Calculated properties

| crystal | case | method | remark | result |
|---|---|---|---|---|
| substitutional Si on the C site near the interface of SiO₂ on the polar faces of 4H-SiC, model 3 | 4H-SiC(000-1) C face against SiO₂, interface 2, 0.5 Å into the 4H-SiC, 4 Si nearest neighbours | HSE06 hybrid DFT | one site in one model | M_tot (spin) for charge state 0 0.00 μB; d_min of the Si atom (bond to O, q = 0) 1.632 angstrom; intrinsic atomic orbital charge, Si atom, q = 0 0.41 e |
| one Cl2 molecule on free-standing monolayer 1H-MoS2 with a vacancy of one Mo and all its six S neighbours | dissociated and chemisorbed | RPBE-D3(0) on r2SCAN+rVV10 geometries | one such state, which may not be the lowest | total magnetic moment 0.00 μB; m_opp,max within the PAW sphere 0.16 μB; largest absolute atomic moment inside the PAW augmentation sphere 0.23 μB |
| missing nitrogen atom with 2 added hydrogen atoms near the GaN(0001)/Al₂O₃ interface | depth 0.9 Å in the GaN, N-polar (000-1) face against Al₂O₃, interface 2 | HSE06 hybrid DFT | one site in one model | M_tot (spin) for charge state +1 0.00 μB |
| vacant O site with 2 N occupying 2 adjacent O sites, near the amorphous SiO₂/amorphous InGaZnO₄ interface | a-InGaZnO₄ side of interface 2, d = 0.7 Å | HSE06 hybrid DFT | one site in one model; its depth differs with its charge | M_tot (spin) for charge state -1 1 μB; largest Hirshfeld atomic magnetic moment, on In, in charge state -1 0.44 μB |
| C on O's site with added H near the interface of amorphous Al2O3 on β-Ga2O3(-201) | 0.8 Å from interface 1 on the β-Ga₂O₃ side | HSE06 hybrid DFT | one site in one model; the passivant doesn't stay bonded at the defect | M_tot (spin) for charge state +2 1 μB; largest Hirshfeld atomic magnetic moment, on C, in charge state +2 0.48 μB |
| a Si dangling bond (backed by one Ge, one O and one Si) with P in place of the Si near the interface of SiO2 on Si0.5Ge0.5(001) strained to Si | 0.7 Å into the Si0.5Ge0.5 from interface 2 | HSE06 hybrid DFT | one site in one model | M_tot (spin) for charge state 0 0.00 μB; d_min of the P atom (bond to O, q = 0) 1.648 angstrom; intrinsic atomic orbital charge, P atom, q = 0 0.38 e |
| C replacing O, plus added H, near the interface of an amorphous Al₂O₃ layer on amorphous InGaZn₄O₇ | a-InGaZn₄O₇ side of interface 1, d = 1.9 Å | HSE06 hybrid DFT | one site in one model; the passivant doesn't stay bonded at the defect | M_tot (spin) for charge state +5 0.00 μB |
| Co replacing one Pd atom in isolated 1L pentagonal PdS₂ | - | HSE06 hybrid DFT | such sites, shapes and spins missed their lab check | N_↑ − N_↓ (q = +1) 2 μB; Co–S bond length to the nearest neighbor (q = +1) 2.26 angstrom; q_Bader(Co), charge state +1 0.95 e; N_↑ − N_↓ (q = 0) 1 μB; Co–S bond length to the nearest neighbor (q = 0) 2.24 angstrom; q_Bader(Co), charge state 0 0.78 e |
| vacant O site near the boundary between non-crystalline ZrO₂ and non-crystalline Al₂O₃ | interface 1, depth 0.1 Å into a-Al₂O₃, CN(Al) = 2, CN(Zr) = 1 | HSE06 hybrid DFT | one site in one model | M_tot (spin) for charge state +1 1 μB; d_min(Al–Al) across the vacancy, q = +1 3.43 angstrom; largest Hirshfeld atomic magnetic moment, on Zr, in charge state +1 0.32 μB |
| nitrogen vacancy with an added hydrogen atom near the interface of SiO₂ deposited on the polar faces of GaN | depth 1.3 Å in the GaN, Ga-polar (0001) face against SiO₂, interface 1 | HSE06 hybrid DFT | one site in one model; the passivant doesn't stay bonded at the defect | M_tot (spin) for charge state -2 0.00 μB; d_min of the H atom (bond to N, q = -2) 1.022 angstrom; intrinsic atomic orbital charge, H atom, q = -2 0.31 e |
| near-interfacial H_i defect in the Al₂O₃-on-4H-SiC(0001) structure | 0.4 Å into the amorphous Al₂O₃ from interface 2, the C face, (000-1), of 4H-SiC against Al₂O₃, bonded to 1 C at charge +1, bonded to 1 C at charge -1 | HSE06 hybrid DFT | one site in one model; the H stays a proton, with its electrons on the stack's own atoms | M_tot (spin) for charge state 0 1 μB; d_min of the H atom (bond to O, q = 0) 0.981 angstrom; intrinsic atomic orbital charge, H atom, q = 0 0.36 e; largest Hirshfeld atomic magnetic moment, on C, in charge state 0 0.52 μB |
| indium vacancy with 2 incorporated hydrogen atoms near the interface of amorphous HfO₂ on amorphous In₂O₃ | a-In₂O₃ side of interface 1, d = 0.8 Å | HSE06 hybrid DFT | one site in one model | M_tot (spin) for charge state 0 1 μB; largest Hirshfeld atomic magnetic moment, on O, in charge state 0 0.69 μB |
| one N atom on free-standing graphene with a six-atom hole (one ring) whose 6 rim atoms are replaced by O | at the transition state for passing through | HSE06-D3(BJ) on r2SCAN+rVV10 geometries | bonds of the sheet break open; the spin state depends on the k-mesh | total magnetic moment 1 μB |
| an O vacancy with added H near the interface of HfO2/SiO2 on Si(001) (model 2) | 0.0 Å into the Si from interface 1, the upper (001) face of Si against SiO2 | HSE06 hybrid DFT | one site in one model | M_tot (spin) for charge state +1 0.00 μB; d_min of the H atom (bond to Si, q = +1) 1.675 angstrom; intrinsic atomic orbital charge, H atom, q = +1 -0.17 e |
| threefold-coordinated Si atom (neighbors Ge, O and Si) with Cl added near the interface of HfO₂/SiO₂ on Si₀.₅Ge₀.₅(001) biaxially strained to match Si | 0.4 Å deep in Si₀.₅Ge₀.₅ from interface 4, the bottom (001) face of Si₀.₅Ge₀.₅ in contact with SiO₂ | HSE06 hybrid DFT | one site in one model | M_tot (spin) for charge state 0 0.00 μB; d_min of the Cl atom (bond to Si, q = 0) 2.060 angstrom; intrinsic atomic orbital charge, Cl atom, q = 0 -0.29 e |
| an N vacancy with added H near the interface of Si2N2O on Si(001) | 0.2 Å into the Si from interface 1 | HSE06 hybrid DFT | one site in one model; the passivant doesn't stay bonded at the defect; its depth differs with its charge | M_tot (spin) for charge state +2 0.00 μB; d_min of the H atom (bond to N, q = +2) 1.027 angstrom; intrinsic atomic orbital charge, H atom, q = +2 0.32 e |